Relaxed structures from a DFT study of interstitial B at the Si core of the basal 30° Shockley partial in SiC (P63mc)

They can include metastable forms and reference structures, such as a clean host or a free molecule. Learned potentials proposed many of the starting structures, and made any amorphous part.

The defect in the dipole's cell (BC448Si448, net moment 1 μB), relaxed in r2SCAN:
897
Lattice="19.1785 -20.1684 -0.681 18.2296 20.1684 0.7312 0 0 12.3107" pbc="T T T"
Si 11.868 0.264 0.044
C 24.314 -2.781 0.101
Si 20.803 -2.194 0.118
C 15.391 -0.33 0.081
C 17.272 -17.957 0.198
Si 20.837 -17.332 0.201
C 20.894 -5.349 0.239
Si 19.101 -4.727 0.225
C 19.042 -2.832 0.151
Si 15.487 -2.219 0.188
C 15.553 -15.435 0.287
C 20.889 -15.441 0.254
Si 19.114 -14.809 0.264
C 19.142 -12.913 0.293
C 24.502 -12.926 0.32
Si 15.585 -12.289 0.324
Si 20.926 -12.289 0.295
C 15.593 -10.404 0.324
C 20.933 -10.397 0.305
Si 17.369 -9.772 0.302
Si 22.714 -9.761 0.329
C 17.362 -7.879 0.283
C 22.706 -7.858 0.322
Si 15.582 -7.262 0.297
Si 20.917 -7.242 0.284
C 15.561 -5.376 0.268
Si 13.781 -4.757 0.309
Si 24.47 -4.673 0.274
C 13.739 -2.863 0.273
Si 10.25 -2.319 0.336
C 13.806 -12.905 0.361
C 10.258 -10.393 0.423
C 26.289 -10.403 0.395
Si 12.037 -9.776 0.373
C 12.034 -7.894 0.354
Si 10.254 -7.286 0.415
Si 26.288 -7.198 0.415
C 10.25 -5.415 0.42
C 26.291 -5.258 0.408
Si 28.072 -9.769 0.462
C 28.07 -7.855 0.497
Si 8.481 -4.785 0.495
C 8.488 -2.907 0.536
C 31.685 -5.356 0.619
Si 29.906 -4.709 0.577
Si 8.668 0.248 0.593
C 3.224 -2.845 0.672
C 29.958 -2.812 0.658
Si 5.001 -2.222 0.654
Si 31.772 -2.196 0.715
C 5.076 -0.327 0.752
Si 3.328 0.313 0.783
Si 35.427 0.321 0.848
C 31.886 -0.301 0.851
Si 30.144 0.339 0.921
C 3.427 2.203 0.879
Si 7.051 2.787 0.942
C 8.848 2.114 0.991
C 30.203 2.237 1.026
Si 33.741 2.844 0.966
C 7.09 4.685 1.001
Si 5.304 5.338 0.969
Si 7.113 7.86 1.048
Si 28.475 2.956 1.13
Si 10.698 5.296 1.126
Si 32.018 5.373 1.068
C 10.691 7.21 1.13
C 28.488 4.817 1.155
Si 26.71 5.417 1.226
C 26.709 7.295 1.223
Si 12.474 7.85 1.21
Si 28.488 7.902 1.166
C 12.469 9.749 1.222
Si 24.928 10.399 1.224
C 24.931 12.28 1.221
B 27.15 -1.988 1.291
C 24.992 2.267 1.295
C 12.497 4.683 1.259
C 23.18 4.758 1.308
Si 16.076 5.349 1.325
Si 21.402 5.376 1.332
C 16.053 7.245 1.285
C 21.384 7.267 1.304
Si 17.828 7.876 1.303
Si 23.155 7.897 1.278
C 17.82 9.765 1.294
C 23.151 9.777 1.263
Si 14.253 10.387 1.268
Si 19.599 10.4 1.293
C 14.261 12.287 1.292
C 19.608 12.292 1.302
Si 12.481 12.918 1.264
Si 17.833 12.914 1.314
Si 23.162 12.908 1.27
C 17.86 14.804 1.348
C 23.178 14.791 1.303
Si 21.414 15.431 1.342
Si 25.059 0.374 1.381
C 14.338 2.189 1.418
C 19.702 2.218 1.413
Si 12.523 2.785 1.352
Si 17.914 2.838 1.417
Si 23.219 2.872 1.352
C 17.863 4.727 1.352
Si 16.089 15.437 1.352
C 16.143 17.332 1.415
Si 17.93 17.964 1.428
C 23.335 -0.288 1.497
Si 19.8 0.323 1.519
C 18.008 19.859 1.504
C 18.054 -0.32 1.564
Si 14.449 0.298 1.595
C 19.934 -17.959 1.727
Si 18.169 -17.329 1.745
C 16.389 -2.846 1.727
C 21.724 -2.817 1.685
Si 18.144 -2.209 1.678
Si 23.494 -2.17 1.662
C 12.661 -0.352 1.691
C 18.217 -15.439 1.797
Si 16.447 -14.806 1.826
Si 21.793 -14.815 1.802
C 21.819 -12.916 1.832
Si 18.252 -12.29 1.836
C 18.26 -10.402 1.84
Si 20.039 -9.767 1.84
C 14.695 -7.882 1.845
C 20.03 -7.871 1.825
Si 18.247 -7.253 1.815
C 18.224 -5.364 1.776
C 23.583 -5.326 1.817
Si 16.439 -4.739 1.789
Si 21.78 -4.713 1.772
Si 12.826 -2.235 1.805
C 16.472 -12.913 1.855
Si 12.924 -12.278 1.91
Si 23.607 -12.294 1.856
C 12.928 -10.4 1.904
C 23.61 -10.396 1.874
Si 14.703 -9.773 1.865
Si 25.395 -9.762 1.923
C 25.389 -7.849 1.937
Si 12.913 -7.267 1.881
Si 23.599 -7.228 1.864
C 12.894 -5.381 1.864
Si 11.114 -4.759 1.942
C 11.066 -2.833 1.95
Si 9.366 -9.776 1.971
C 9.364 -7.9 1.959
Si 7.591 -7.277 2.02
C 7.6 -5.401 2.045
Si 27.246 -4.763 2.008
Si 28.992 -7.258 2.057
C 29.025 -5.376 2.089
Si 5.841 -4.75 2.107
Si 7.666 -2.259 2.118
Si 32.596 -4.727 2.182
C 5.878 -2.856 2.167
Si 2.353 -2.208 2.223
C 7.827 -0.367 2.197
C 27.521 -2.961 2.275
C 32.654 -2.828 2.257
Si 29.217 -2.184 2.284
Si 34.448 -2.203 2.284
C 2.424 -0.313 2.3
Si 0.672 0.319 2.324
Si 6.027 0.287 2.281
Si 27.645 0.492 2.311
C 34.531 -0.307 2.378
Si 32.772 0.327 2.415
C 6.127 2.175 2.449
Si 4.345 2.82 2.435
C 29.308 -0.3 2.488
C 32.849 2.218 2.501
C 4.395 4.713 2.492
Si 9.78 2.727 2.621
Si 31.095 2.859 2.566
C 9.791 4.645 2.629
C 31.126 4.748 2.612
Si 8.001 5.309 2.564
C 8.009 7.221 2.591
C 27.621 2.332 2.689
Si 29.37 5.413 2.685
C 29.377 7.292 2.697
Si 9.794 7.847 2.659
C 9.791 9.751 2.69
Si 25.859 2.911 2.803
C 25.831 4.786 2.784
Si 13.395 5.328 2.8
Si 24.057 5.395 2.831
C 13.376 7.229 2.764
C 18.721 7.255 2.848
C 24.045 7.281 2.813
Si 15.155 7.864 2.813
Si 20.494 7.885 2.842
Si 25.819 7.902 2.769
C 15.148 9.756 2.812
C 20.488 9.771 2.829
C 25.817 9.776 2.754
Si 11.58 10.38 2.756
Si 16.929 10.393 2.832
Si 22.264 10.403 2.807
C 11.59 12.279 2.789
C 16.939 12.289 2.848
C 22.271 12.29 2.811
Si 15.161 12.912 2.841
Si 20.499 12.915 2.842
C 26.061 -0.294 2.947
C 11.606 2.135 2.895
C 22.352 2.231 2.91
Si 15.236 2.824 2.945
Si 20.573 2.85 2.938
C 15.19 4.713 2.865
C 20.526 4.737 2.883
Si 18.744 5.361 2.884
C 15.191 14.804 2.877
C 20.522 14.801 2.875
Si 18.756 15.435 2.897
Si 22.441 0.338 3.021
C 17.034 2.206 2.966
C 18.802 17.329 2.956
C 15.399 -0.334 3.125
C 20.695 -0.309 3.075
Si 17.144 0.311 3.078
C 19.046 -2.833 3.231
C 24.475 -2.808 3.239
Si 20.81 -2.197 3.201
C 17.273 -17.957 3.276
Si 20.838 -17.333 3.277
C 20.889 -15.442 3.331
Si 19.114 -14.809 3.341
C 15.562 -5.377 3.342
C 20.895 -5.353 3.317
Si 19.102 -4.728 3.303
C 13.74 -2.868 3.329
Si 15.488 -2.223 3.253
Si 11.789 0.254 3.292
C 15.554 -15.435 3.364
C 13.807 -12.905 3.439
C 19.142 -12.914 3.37
C 24.5 -12.925 3.397
Si 15.586 -12.289 3.4
Si 20.926 -12.29 3.372
C 15.593 -10.405 3.399
C 20.933 -10.398 3.383
Si 12.037 -9.776 3.449
Si 17.369 -9.773 3.379
Si 22.714 -9.764 3.406
C 12.034 -7.894 3.431
C 17.362 -7.88 3.359
C 22.706 -7.861 3.399
Si 15.582 -7.262 3.374
Si 20.918 -7.244 3.362
Si 13.782 -4.759 3.381
Si 24.488 -4.711 3.359
Si 26.257 -2.16 3.403
C 10.258 -10.391 3.501
C 26.289 -10.407 3.473
Si 28.075 -9.779 3.543
Si 10.254 -7.288 3.483
Si 26.285 -7.245 3.502
C 10.248 -5.417 3.49
C 26.281 -5.355 3.492
C 28.074 -7.873 3.575
Si 8.477 -4.791 3.584
C 8.475 -2.918 3.647
Si 10.228 -2.317 3.596
C 31.701 -5.365 3.702
Si 29.933 -4.717 3.669
C 3.225 -2.844 3.744
Si 5.003 -2.221 3.723
C 30.057 -2.823 3.806
Si 31.817 -2.191 3.835
C 5.085 -0.326 3.796
Si 3.332 0.312 3.84
Si 8.593 0.262 3.842
Si 35.431 0.321 3.928
C 31.886 -0.293 3.957
Si 30.127 0.358 4.026
C 3.43 2.202 3.954
Si 7.037 2.803 4.027
Si 33.743 2.845 4.044
Si 5.3 5.342 4.048
C 8.812 2.138 4.088
C 30.214 2.243 4.114
C 7.082 4.695 4.08
Si 32.019 5.373 4.145
Si 7.112 7.858 4.125
C 10.217 -0.508 4.159
Si 28.475 2.914 4.212
C 28.487 4.794 4.233
Si 10.699 5.295 4.2
C 10.691 7.209 4.207
Si 28.488 7.905 4.243
C 12.502 4.687 4.331
Si 26.715 5.413 4.304
C 26.711 7.293 4.3
Si 12.475 7.848 4.29
C 12.471 9.746 4.305
C 23.151 9.776 4.339
Si 14.255 10.384 4.347
Si 24.928 10.4 4.3
C 24.931 12.282 4.297
Si 12.488 12.911 4.343
Si 23.162 12.909 4.345
C 25.001 2.25 4.362
Si 12.535 2.795 4.423
Si 23.224 2.864 4.424
C 17.862 4.725 4.43
C 23.183 4.752 4.385
Si 16.074 5.348 4.403
Si 21.405 5.373 4.409
C 16.052 7.244 4.363
C 21.385 7.265 4.381
Si 17.828 7.875 4.381
Si 23.155 7.897 4.354
C 17.82 9.764 4.372
Si 19.599 10.399 4.37
C 14.266 12.283 4.372
C 19.608 12.291 4.38
Si 17.834 12.914 4.393
C 17.862 14.803 4.427
C 23.178 14.792 4.375
Si 16.092 15.436 4.432
Si 21.415 15.431 4.417
Si 25.114 0.357 4.465
C 14.354 2.191 4.489
C 19.698 2.216 4.491
Si 17.911 2.836 4.495
C 16.147 17.332 4.497
Si 17.933 17.963 4.507
C 18.035 -0.319 4.643
C 23.362 -0.296 4.557
Si 19.79 0.322 4.596
C 18.011 19.859 4.584
Si 23.51 -2.181 4.742
C 12.844 -0.367 4.746
Si 14.532 0.297 4.656
C 19.937 -17.96 4.804
Si 18.17 -17.33 4.824
Si 21.784 -4.719 4.847
C 16.379 -2.843 4.805
C 21.737 -2.822 4.754
Si 18.137 -2.208 4.754
C 18.217 -15.44 4.875
Si 16.447 -14.806 4.904
Si 21.79 -14.812 4.88
C 16.471 -12.912 4.933
C 21.817 -12.915 4.91
Si 18.252 -12.29 4.914
Si 23.605 -12.296 4.934
C 18.26 -10.402 4.918
Si 14.708 -9.778 4.943
Si 20.038 -9.769 4.918
C 14.705 -7.895 4.922
C 20.029 -7.872 4.902
Si 18.245 -7.253 4.892
Si 23.598 -7.237 4.946
C 12.927 -5.42 4.941
C 18.22 -5.365 4.853
C 23.584 -5.34 4.897
Si 16.434 -4.738 4.866
Si 12.871 -2.262 4.877
Si 12.925 -12.276 4.987
C 12.929 -10.398 4.981
C 23.608 -10.4 4.953
Si 9.367 -9.771 5.049
Si 25.392 -9.771 5.007
C 9.367 -7.891 5.038
C 25.384 -7.867 5.023
Si 12.93 -7.287 4.958
Si 11.154 -4.839 5.016
Si 27.199 -4.677 5.025
C 11.166 -3.009 5.018
C 27.217 -2.745 4.987
Si 7.59 -7.278 5.099
Si 28.972 -7.235 5.132
C 7.592 -5.406 5.125
C 28.986 -5.33 5.16
Si 5.831 -4.756 5.185
C 5.846 -2.87 5.246
Si 7.603 -2.251 5.2
Si 32.605 -4.728 5.264
Si 2.361 -2.209 5.301
Si 29.059 -2.155 5.275
C 7.615 -0.358 5.298
C 32.685 -2.833 5.354
Si 34.463 -2.202 5.373
C 2.443 -0.313 5.377
Si 0.681 0.318 5.402
Si 5.93 0.303 5.372
C 29.179 -0.265 5.531
C 34.542 -0.306 5.457
Si 32.789 0.333 5.49
C 6.102 2.189 5.529
Si 4.335 2.832 5.515
C 32.855 2.222 5.582
Si 31.101 2.865 5.644
C 4.389 4.721 5.571
Si 8.003 5.309 5.641
Si 9.799 2.74 5.689
C 9.797 4.652 5.706
C 31.13 4.752 5.69
C 8.009 7.22 5.67
Si 9.795 7.845 5.739
C 27.594 2.369 5.766
Si 29.373 5.417 5.753
C 13.375 7.226 5.845
C 29.378 7.294 5.77
Si 25.819 7.906 5.844
C 9.791 9.749 5.771
C 25.818 9.78 5.83
Si 11.574 10.387 5.834
C 10.244 -0.516 5.898
Si 25.839 2.926 5.874
C 15.188 4.712 5.946
C 25.823 4.797 5.86
Si 13.392 5.324 5.882
Si 24.052 5.401 5.908
C 18.722 7.255 5.925
C 24.043 7.285 5.89
Si 15.155 7.863 5.892
Si 20.494 7.885 5.919
C 15.147 9.755 5.891
C 20.488 9.771 5.906
Si 16.929 10.392 5.91
Si 22.265 10.403 5.884
C 11.577 12.294 5.865
C 16.94 12.288 5.927
C 22.272 12.292 5.888
Si 15.163 12.911 5.92
Si 20.5 12.915 5.919
C 25.951 -0.287 6.017
C 11.637 2.153 5.954
C 17.03 2.207 6.046
C 22.355 2.23 5.982
Si 15.232 2.823 6.025
Si 20.574 2.849 6.012
C 20.527 4.737 5.959
Si 18.744 5.361 5.96
C 15.195 14.802 5.958
C 20.524 14.802 5.953
Si 18.757 15.436 5.975
C 18.807 17.331 6.036
C 20.698 -0.31 6.143
Si 22.449 0.336 6.083
Si 27.596 0.551 6.13
C 15.388 -0.33 6.234
Si 11.867 0.264 6.199
Si 17.136 0.312 6.173
C 19.046 -2.834 6.302
C 24.431 -2.801 6.33
Si 15.485 -2.219 6.341
Si 20.811 -2.198 6.27
C 17.274 -17.956 6.356
Si 20.837 -17.332 6.357
C 15.554 -15.434 6.444
C 20.888 -15.442 6.41
Si 19.114 -14.809 6.419
C 19.141 -12.914 6.448
C 17.361 -7.88 6.438
Si 20.917 -7.245 6.44
C 15.56 -5.377 6.422
C 20.894 -5.354 6.393
Si 19.102 -4.729 6.378
Si 24.474 -4.7 6.438
C 13.737 -2.864 6.427
Si 26.21 -2.134 6.388
C 13.806 -12.903 6.517
C 24.502 -12.927 6.475
Si 15.585 -12.289 6.48
Si 20.925 -12.29 6.45
C 15.593 -10.404 6.479
C 20.932 -10.399 6.461
Si 12.038 -9.775 6.528
Si 17.369 -9.773 6.457
Si 22.713 -9.765 6.485
C 12.034 -7.893 6.509
C 22.704 -7.863 6.479
Si 15.582 -7.262 6.451
C 26.28 -5.309 6.544
Si 13.78 -4.757 6.463
Si 10.249 -2.319 6.491
C 10.259 -10.391 6.578
C 26.29 -10.408 6.553
Si 28.073 -9.772 6.619
Si 10.254 -7.286 6.57
Si 26.285 -7.22 6.568
C 10.25 -5.414 6.575
C 28.069 -7.86 6.651
Si 8.48 -4.785 6.651
Si 29.906 -4.7 6.731
C 8.487 -2.907 6.691
Si 8.668 0.247 6.749
C 31.683 -5.352 6.774
C 3.225 -2.845 6.828
C 29.958 -2.804 6.81
Si 5.002 -2.221 6.81
Si 31.772 -2.193 6.879
C 5.076 -0.327 6.908
Si 3.328 0.313 6.939
C 31.888 -0.296 7.01
Si 35.43 0.322 7.007
C 3.427 2.203 7.035
Si 30.148 0.344 7.08
C 8.848 2.114 7.147
Si 7.051 2.787 7.098
Si 33.743 2.846 7.124
Si 5.304 5.338 7.125
C 30.204 2.243 7.183
C 7.091 4.685 7.157
Si 32.019 5.375 7.224
Si 7.113 7.857 7.205
Si 28.48 2.973 7.287
C 28.491 4.828 7.308
Si 10.698 5.296 7.282
C 10.691 7.21 7.287
Si 28.49 7.904 7.32
C 24.991 2.262 7.44
C 12.497 4.683 7.415
Si 26.712 5.427 7.377
C 16.053 7.245 7.441
C 26.71 7.302 7.375
Si 12.474 7.851 7.368
Si 23.154 7.899 7.431
C 12.468 9.751 7.382
C 23.151 9.778 7.417
Si 14.252 10.388 7.424
Si 19.599 10.4 7.447
Si 24.928 10.4 7.378
C 14.259 12.289 7.448
C 24.931 12.281 7.376
Si 12.478 12.921 7.419
Si 23.162 12.909 7.425
Si 25.06 0.364 7.548
Si 12.523 2.785 7.508
Si 23.215 2.872 7.502
C 17.862 4.727 7.507
C 23.179 4.758 7.462
Si 16.075 5.35 7.48
Si 21.401 5.376 7.487
C 21.383 7.267 7.459
Si 17.828 7.876 7.458
C 17.821 9.765 7.45
C 19.608 12.292 7.458
Si 17.834 12.914 7.47
C 17.862 14.803 7.506
C 23.178 14.791 7.458
Si 16.093 15.437 7.512
Si 21.415 15.431 7.497
C 23.327 -0.29 7.648
C 14.338 2.189 7.573
C 19.697 2.218 7.564
Si 17.911 2.839 7.57
C 16.152 17.332 7.582
Si 17.936 17.964 7.589
C 18.046 -0.321 7.713
Si 14.448 0.298 7.749
Si 19.79 0.323 7.666
C 18.011 19.859 7.662
C 21.716 -2.82 7.834
Si 18.137 -2.21 7.826
Si 23.484 -2.175 7.819
C 12.66 -0.352 7.846
C 19.934 -17.958 7.883
Si 18.17 -17.328 7.902
C 18.222 -5.366 7.929
Si 16.437 -4.74 7.942
Si 21.776 -4.717 7.925
C 16.384 -2.847 7.878
C 18.217 -15.439 7.953
Si 16.447 -14.805 7.982
Si 21.793 -14.815 7.958
C 16.472 -12.913 8.011
C 21.819 -12.916 7.988
Si 18.252 -12.29 7.992
Si 23.607 -12.294 8.011
C 18.26 -10.402 7.996
C 23.61 -10.397 8.031
Si 14.703 -9.772 8.021
Si 20.038 -9.768 7.996
C 14.695 -7.882 8
C 20.029 -7.873 7.98
Si 12.914 -7.267 8.036
Si 18.246 -7.254 7.97
Si 23.596 -7.231 8.023
C 12.894 -5.381 8.02
C 23.577 -5.334 7.976
C 27.208 -2.719 7.977
Si 12.826 -2.235 7.959
Si 12.924 -12.276 8.066
C 12.928 -10.398 8.059
Si 9.366 -9.775 8.126
Si 25.394 -9.761 8.081
C 9.364 -7.899 8.115
C 25.386 -7.85 8.094
Si 11.114 -4.759 8.097
Si 27.191 -4.654 8.084
C 11.066 -2.833 8.105
Si 7.592 -7.277 8.176
Si 28.968 -7.223 8.208
C 7.6 -5.401 8.2
C 28.977 -5.316 8.233
Si 5.841 -4.75 8.262
Si 32.588 -4.722 8.339
C 5.879 -2.856 8.322
Si 7.667 -2.259 8.274
Si 29.055 -2.156 8.338
C 32.641 -2.826 8.416
Si 2.355 -2.208 8.38
Si 34.441 -2.201 8.443
C 7.828 -0.367 8.352
Si 6.027 0.287 8.436
C 2.425 -0.313 8.456
C 34.528 -0.305 8.534
Si 0.673 0.32 8.481
Si 27.625 0.558 8.488
C 29.266 -0.287 8.622
Si 32.768 0.329 8.573
C 6.127 2.175 8.604
Si 4.345 2.82 8.591
C 4.395 4.713 8.648
C 32.848 2.22 8.658
Si 31.093 2.862 8.723
Si 8.001 5.309 8.72
C 8.009 7.221 8.749
C 27.611 2.377 8.847
Si 9.781 2.727 8.777
C 9.791 4.645 8.785
C 31.126 4.751 8.768
Si 29.37 5.418 8.842
Si 9.794 7.849 8.816
C 9.789 9.755 8.847
Si 25.845 2.946 8.942
C 25.827 4.81 8.93
C 13.376 7.23 8.921
C 29.377 7.295 8.852
Si 25.819 7.905 8.923
C 25.817 9.779 8.909
Si 11.572 10.392 8.912
C 11.572 12.3 8.943
C 15.189 4.713 9.02
C 20.521 4.742 9.037
Si 13.394 5.329 8.956
Si 18.741 5.364 9.038
Si 24.051 5.407 8.984
C 18.72 7.257 9.003
C 24.042 7.289 8.967
Si 15.155 7.866 8.969
Si 20.492 7.888 8.996
C 15.146 9.758 8.968
C 20.487 9.773 8.983
Si 16.928 10.394 8.988
Si 22.264 10.404 8.962
C 16.936 12.291 9.004
C 22.271 12.291 8.966
Si 15.157 12.915 8.997
Si 20.5 12.915 8.997
C 15.185 14.807 9.033
C 20.523 14.801 9.031
C 26.024 -0.228 9.094
C 11.606 2.135 9.05
C 17.034 2.207 9.121
C 22.34 2.241 9.057
Si 15.236 2.824 9.1
Si 20.564 2.854 9.088
Si 18.757 15.436 9.053
C 18.806 17.329 9.115
C 20.672 -0.308 9.219
Si 17.143 0.311 9.232
Si 22.41 0.347 9.159
Si 20.781 -2.196 9.34
C 15.399 -0.335 9.279
C 17.273 -17.956 9.432
Si 20.839 -17.332 9.433
C 19.027 -2.835 9.378
C 24.426 -2.778 9.391
Si 15.487 -2.223 9.407
Si 26.216 -2.099 9.393
Si 11.79 0.254 9.448
C 15.554 -15.434 9.52
C 20.89 -15.441 9.487
Si 19.115 -14.809 9.497
C 19.142 -12.913 9.526
Si 20.926 -12.289 9.528
C 20.932 -10.398 9.538
Si 17.369 -9.773 9.535
C 17.362 -7.88 9.515
Si 15.582 -7.262 9.529
Si 20.916 -7.245 9.517
C 15.562 -5.377 9.498
C 20.89 -5.355 9.47
Si 13.782 -4.759 9.536
Si 19.097 -4.729 9.456
Si 24.472 -4.685 9.51
C 13.739 -2.868 9.484
C 13.807 -12.905 9.595
C 24.501 -12.922 9.553
Si 15.585 -12.289 9.556
C 15.593 -10.404 9.554
C 26.289 -10.401 9.63
Si 12.038 -9.775 9.605
Si 22.714 -9.763 9.562
C 12.034 -7.893 9.587
C 22.704 -7.862 9.556
Si 10.254 -7.288 9.639
Si 26.285 -7.205 9.642
C 10.249 -5.417 9.646
C 26.277 -5.293 9.614
C 10.258 -10.39 9.657
Si 28.072 -9.765 9.696
C 28.067 -7.851 9.728
Si 8.478 -4.791 9.74
Si 29.894 -4.692 9.811
C 8.475 -2.918 9.802
Si 10.229 -2.317 9.752
C 31.674 -5.349 9.852
C 3.226 -2.844 9.9
C 29.929 -2.799 9.896
Si 5.004 -2.221 9.879
Si 31.748 -2.187 9.96
C 5.086 -0.326 9.952
Si 3.333 0.312 9.996
Si 8.594 0.262 9.998
C 31.863 -0.293 10.102
Si 35.428 0.321 10.083
C 3.43 2.203 10.109
Si 30.103 0.356 10.169
C 8.812 2.138 10.243
Si 7.037 2.803 10.183
Si 33.741 2.845 10.2
C 7.083 4.695 10.236
Si 5.301 5.344 10.204
C 10.217 -0.507 10.314
C 30.203 2.243 10.263
Si 32.018 5.373 10.301
Si 7.112 7.862 10.282
Si 28.469 2.925 10.377
C 28.484 4.802 10.391
Si 10.7 5.297 10.356
C 10.691 7.211 10.363
Si 12.474 7.852 10.444
Si 28.488 7.906 10.4
Si 25.037 0.465 10.542
C 24.969 2.327 10.487
C 12.502 4.687 10.486
C 23.17 4.774 10.538
Si 26.712 5.419 10.46
C 16.052 7.245 10.518
C 21.38 7.273 10.536
C 26.71 7.298 10.456
Si 17.827 7.877 10.536
Si 23.153 7.9 10.51
C 12.466 9.754 10.459
C 17.82 9.766 10.527
C 23.151 9.779 10.495
Si 14.251 10.39 10.502
Si 19.599 10.4 10.525
Si 24.929 10.4 10.456
C 14.256 12.291 10.526
C 19.607 12.293 10.535
C 24.932 12.282 10.453
Si 12.474 12.925 10.497
Si 17.832 12.915 10.548
Si 23.162 12.909 10.501
C 23.178 14.792 10.531
C 14.355 2.191 10.645
C 19.698 2.219 10.647
Si 12.536 2.795 10.579
Si 23.202 2.896 10.57
C 17.861 4.726 10.585
Si 16.074 5.349 10.559
Si 21.396 5.384 10.564
C 17.859 14.804 10.582
Si 16.088 15.438 10.587
Si 21.415 15.431 10.573
C 23.315 -0.27 10.685
Si 17.91 2.837 10.651
C 16.142 17.333 10.651
Si 17.931 17.964 10.663
C 18.009 19.859 10.739
C 18.032 -0.319 10.799
Si 14.534 0.297 10.812
Si 19.785 0.324 10.75
C 21.681 -2.818 10.89
Si 18.134 -2.208 10.909
Si 23.424 -2.159 10.851
C 12.845 -0.367 10.903
C 19.936 -17.96 10.96
Si 18.17 -17.33 10.979
C 18.217 -15.44 11.031
Si 21.791 -14.81 11.036
Si 18.245 -7.252 11.048
C 18.219 -5.363 11.009
C 23.579 -5.331 11.049
Si 16.433 -4.738 11.022
Si 21.774 -4.714 10.999
C 16.376 -2.843 10.961
C 27.164 -2.705 10.993
Si 12.872 -2.262 11.034
Si 16.447 -14.806 11.059
C 16.471 -12.912 11.088
C 21.819 -12.912 11.066
Si 12.924 -12.277 11.143
Si 18.252 -12.29 11.069
Si 23.607 -12.292 11.09
C 12.929 -10.398 11.137
C 18.26 -10.401 11.074
C 23.612 -10.393 11.109
Si 14.707 -9.778 11.099
Si 20.038 -9.767 11.074
C 14.706 -7.895 11.078
C 20.029 -7.871 11.059
Si 12.93 -7.287 11.114
Si 23.597 -7.225 11.098
C 12.928 -5.42 11.097
Si 9.367 -9.772 11.205
Si 25.396 -9.754 11.16
C 9.367 -7.892 11.193
C 25.391 -7.836 11.173
Si 11.154 -4.838 11.171
Si 27.175 -4.628 11.164
C 11.167 -3.009 11.174
Si 7.59 -7.278 11.255
Si 28.963 -7.217 11.287
C 7.592 -5.406 11.281
C 28.966 -5.306 11.313
Si 5.832 -4.756 11.341
Si 32.59 -4.725 11.413
C 5.846 -2.87 11.402
Si 7.604 -2.251 11.356
Si 29.001 -2.13 11.434
C 32.647 -2.83 11.482
Si 2.36 -2.209 11.456
Si 34.442 -2.202 11.515
C 7.616 -0.358 11.453
C 2.442 -0.313 11.532
Si 5.931 0.303 11.528
C 34.532 -0.307 11.607
Si 0.68 0.318 11.557
Si 32.777 0.329 11.639
C 29.167 -0.257 11.674
C 6.102 2.189 11.685
C 32.85 2.219 11.734
Si 4.335 2.832 11.671
C 4.389 4.721 11.726
Si 9.799 2.74 11.844
Si 31.095 2.86 11.796
C 31.126 4.749 11.845
Si 8.003 5.31 11.797
C 8.009 7.222 11.825
C 27.586 2.359 11.92
C 9.797 4.652 11.861
Si 29.37 5.416 11.912
C 29.377 7.293 11.927
Si 9.794 7.849 11.893
C 9.789 9.756 11.923
C 25.838 -0.118 12.047
Si 25.833 2.929 12.024
C 25.82 4.8 12.016
Si 13.392 5.325 12.036
C 13.375 7.227 11.998
C 24.042 7.288 12.046
Si 15.154 7.864 12.046
Si 25.819 7.905 12.001
C 15.146 9.757 12.045
C 25.818 9.78 11.987
Si 11.571 10.393 11.989
Si 22.264 10.404 12.04
C 11.569 12.303 12.021
C 22.272 12.292 12.044
C 10.244 -0.516 12.054
C 11.637 2.154 12.11
C 22.356 2.242 12.139
C 15.188 4.712 12.101
C 20.524 4.74 12.115
Si 18.743 5.363 12.116
Si 24.049 5.405 12.063
C 18.721 7.257 12.081
Si 20.493 7.888 12.075
C 20.488 9.773 12.062
Si 16.928 10.394 12.065
C 16.937 12.29 12.081
Si 15.158 12.914 12.074
Si 20.5 12.916 12.074
C 15.186 14.806 12.109
C 20.524 14.802 12.108
Si 18.756 15.436 12.13
Si 25.949 -1.938 12.195
Si 22.442 0.347 12.235
C 17.032 2.207 12.204
Si 15.233 2.823 12.181
Si 20.573 2.852 12.169
C 18.806 17.331 12.19
C 20.696 -0.306 12.302
Si 17.14 0.312 12.332
Si 27.563 0.521 12.273
